Simulation summary

| Compound | Space group | Case | experimental value | Method | Remark | Result |
|---|---|---|---|---|---|---|
| InGa3S4 | P3m1 | neutral S vacancy (site 3 of 4), 32-atom cell | - | PBE+D4 | - | theoretical maximum gap around the Fermi energy 0.474 eV; theoretical energy gap between occupied and unoccupied states 0.474 eV |
| ordered GeS0.5Te0.5 | Pm | point defect V_Te×, supercell size: 32 atoms | - | HSE06@PBE | doubtful: the k-points may have missed a band edge, or a crossing of bands | theoretical maximum gap around the Fermi energy 0.406 eV; theoretical energy gap between occupied and unoccupied states 0.406 eV |
| GeSSe | - | point defect Se_S× in a sheet, supercell size: 48 atoms | - | HSE06@PBE | - | theoretical maximum gap around the Fermi energy 0.673 eV; theoretical energy gap between occupied and unoccupied states 0.673 eV |
| α-Ge3N4 | - | point defect S_N (site 3 of 4), site fraction 1/16 | - | r²SCAN | - | theoretical maximum gap around the Fermi energy 1.486 eV; theoretical energy gap between occupied and unoccupied states 0.450 eV |
| ordered Mg0.5Zn0.5O | R-3m | point defect Mg_Zn×, supercell size: 52 atoms | Mg0.5Zn0.5O (alloy): band gap 4.5 eV (film) | LDA | - | theoretical maximum gap around the Fermi energy 2.584 eV; theoretical energy gap between occupied and unoccupied states 2.584 eV |
| MgS4SeZn4 | Cm | point defect Se_S× (site 3 of 4), supercell size: 30 atoms | - | HSE06@PBE | - | theoretical maximum gap around the Fermi energy 2.799 eV; theoretical energy gap between occupied and unoccupied states 2.799 eV |
| Sr2ZrSnO6 | I4/m | N substituting for O (6-fold site), 8.33% N | - | HSEsol | - | theoretical maximum gap around the Fermi energy 3.774 eV; net spin magnetization integrated over the cell 1 Bohr magnetons; maximum site-projected spin moment 0.625 Bohr magnetons |
| Al4S2SeTe | P3m1 | point defect S_Te×, supercell size: 72 atoms | - | HSE | - | theoretical maximum gap around the Fermi energy 1.566 eV; theoretical energy gap between occupied and unoccupied states 1.566 eV |
| perovskite BaO3Sn | - | point defect V_Sn×, supercell size: 40 atoms | undoped BaO3Sn (perovskite, Pm-3m): band gap 3.1 eV | PBE+D3 | doubtful: the moment doesn't fit the electron count, so bands are partly filled on this k-mesh | theoretical maximum gap around the Fermi energy 1.777 eV; theoretical energy gap between occupied and unoccupied states 0.000 eV |
| TaNbO5 | Pm | W substituting for Ta, under +2.4% of biaxial strain in the (001) plane (on the ordered crystal's own axes), 1 in 4 | - | LDA | - | theoretical maximum gap around the Fermi energy 1.479 eV; theoretical energy gap between occupied and unoccupied states 0.000 eV |
| GaIn2N3 | P3m1 | - | - | HSE | - | theoretical maximum gap around the Fermi energy 1.036 eV; theoretical energy gap between occupied and unoccupied states 1.036 eV |
| Zn4GeSiO8 | I-4 | neutral Cu interstitial, 28-atom cell | - | PBE+D3(BJ) | - | theoretical maximum gap around the Fermi energy 1.317 eV; theoretical energy gap between occupied and unoccupied states 0.000 eV |